DFT results

Q: What does r2SCAN-D4//ωB97X-D3(BJ) give for the gas-phase ion-pair formation e⁻ + GeMe(NMe2) → GeMe⁺ + NMe2⁻ + e⁻ (remark: not checked against measurements)?
A: The thermochemical threshold E_th(0 K) is 9.85 eV.

Q: What does r2SCAN+rVV10 give for monoclinic (P21/c) HfO2 with Sc on 6.25% of the cation sites and Ta on 6.25% of the cation sites (stress-free, one quasi-random Hf28Sc2Ta2O64 cell)?
A: The average effective coordination number of Sc is 6.5, the average bond length of Sc is 2.143 Å, the average effective coordination number of Hf is 6.7, the average bond length of Hf is 2.124 Å, the average effective coordination number of Ta is 6.6 and the average bond length of Ta is 2.043 Å.

Task: estimate the LAK on r2SCAN geometries result for an O atom (bonded to 2 In and 1 Zn; 2.61 Å from the defect) at interstitial H (charge -1; as H on metal; nearest metals In at 1.9 Å, In at 1.9 Å, Zn at 2.8 Å, Zn at 2.9 Å and In at 3.1 Å) in amorphous indium zinc oxide with an atomic In:Zn ratio of 5:1 (remark: such values missed their lab check; a learned potential made the glass; usually not the lowest form at this charge; includes a lasting rearrangement of the glass).
Answer: nuclear quadrupole coupling constant C_Q of ¹⁷O 4.94 MHz

Task: estimate the harmonic transition-state theory on optB88-vdW//rev-vdW-DF2 result for MoO2I2_ads + BH2_ads → MoO2I_ads + BH2I_ads over Mo(321) (remark: the same calculation in rev-vdW-DF2 missed its lab check on barriers; only an estimate, as no saddle converged).
Answer: log10 of the forward rate constant in s⁻¹ at 200 °C, per site at unit coverages -3.9, log10 of the forward rate constant in s⁻¹ at 300 °C, per site at unit coverages -1.1, log10 of the forward rate constant in s⁻¹ at 400 °C, per site at unit coverages 0.8 and base-10 logarithm of the per-site reverse rate constant in s⁻¹ at 300 °C and unit coverages 9.1

Task: estimate the HSE06 result for a Rh substitutional on Ga (Rh_Ga) in GaAs.
Answer: shortest Rh–As bond length, q = +1 2.39 Å, Δr(Rh) from the lattice site, q = +1 0.01 Å, shortest Rh–As bond length, q = 0 2.35 Å, Δr(Rh) from the lattice site, q = 0 0.26 Å, shortest Rh–As bond length, q = -1 2.37 Å and Δr(Rh) from the lattice site, q = -1 0.16 Å

Task: estimate the ωB97X-D3(BJ) result for the gas-phase addition Ta((CH3)3CN)(N(CH3)2)3 + HI → Ta((CH3)3CNH)(N(CH3)2)3I.
Answer: H–I distance in the product (broken bond) 2.80 Å, Mayer bond order (MBO) of the cleaved H–I bond in the product 0.00, newly formed Ta–I bond distance in the product 2.85 Å, Mayer bond index for the Ta-I bond formed in the product 0.84, newly formed H–N bond distance in the product 1.01 Å and Mayer bond index for the H-N bond formed in the product 0.90

Q: What does HSE06 give for a vacancy on the O sublattice adjacent to a N substitutional on O (V_O–N_O) in α-Al2O3 (in its lowest form at each charge) (remark: the supercell may bias an open shell's anisotropy; not checked against measurements)?
A: The (0/-1) charge transition level above the VBM at -1.5% hydrostatic volume change is 4.624 eV, the (0/-1) charge transition level above the VBM at +1.5% hydrostatic volume change is 4.665 eV, the CTL (0/-1) referenced to the valence band edge, -2% in-plane biaxial strain on (001) is 4.559 eV, the CTL (0/-1) referenced to the valence band edge, +2% in-plane biaxial strain on (001) is 4.528 eV, the (0/-1) charge transition level above the VBM at -1% strain under uniaxial stress along [100], most favorable defect orientation is 4.624 eV and the (0/-1) charge transition level above the VBM at +1% strain under uniaxial stress along [100], most favorable defect orientation is 4.610 eV.

Task: estimate the RPBE//rev-vdW-DF2 result for the reaction Ru(acac)(CO)* → Ru(acac)* + CO* on Al-terminated RuAl(100) (acac: acetylacetonate) (remark: the saddle has no imaginary mode on a rigid slab; the barrier may be too low, as DFT didn't follow the whole path).
Answer: activation barrier relative to the adsorbed reactant 2.35 eV

Task: estimate the rev-vdW-DF2//r2SCAN+rVV10 result for tetrakis(dimethylamido)hafnium adsorbed on a full inhibitor layer of (dimethylamino)trimethylsilane (bound by SiMe3(NMe2) + H* → SiC3H9* + C2H7N; 2.0 per nm²) on β-Si3N4(0001) with 6.0 OH and 6.0 NH per nm² (1.50 nm² cell) (remark: not checked against measurements; the slab has a lower form).
Answer: adsorption energy of the intact molecule, negative when bound -0.46 eV

Q: What does ωB97X-D3(BJ) give for gaseous SiHClI (name: chloroiodosilyl radical)?
A: The integrated spin density on the Cl atom (Hirshfeld partitioning) is 0.10 and the integrated spin density on the I atom (Hirshfeld partitioning) is 0.15.

Q: What does ωB97M-V/SMD//B3LYP-D4 with no outer waters and a literature proton hydration energy give for the acid dissociation [Ni(HSO4)(H2O)5]⁺ ⇌ [Ni(SO4)(H2O)5] + H⁺ in water (ligand, in any protonation state: sulfate) (remark: this method missed its lab check; the method's mean absolute error on like measurements is 4.1 log units)?
A: The acid dissociation constant (pKa) at 25 °C is -3.7 and the standard reaction Gibbs energy at 25 °C is -21.2 kJ mol⁻¹.

Task: estimate the transition-state theory on r2SCAN+rVV10 result for one NH3 molecule in densified non-crystalline SiO2 (at one cell's bottleneck, in a ring of 8 Si and 8 O atoms, centred 1.74 Å from the nearest atom of the undisturbed glass, closest contact H to O 1.82 Å) (remark: not checked against measurements; the glass is a bond-switching model; one of the path's saddles is unconfirmed, so the barrier may be too low; a lower path may be missing; uncertain by an order of magnitude or more; a real film may be far more permeable).
Answer: common logarithm of that cell's permeation coefficient in mol/(m s Pa) for a dilute gas at 200 °C -27.7, common logarithm of that cell's permeation coefficient in mol/(m s Pa) for a dilute gas at 400 °C -24.3 and common logarithm of that cell's permeation coefficient in mol/(m s Pa) for a dilute gas at 900 °C -20.8